DFT-r2SCAN predicts that Hf4Zr3TiO4 in Cm has a formation energy from the elements of -1.9 eV per atom.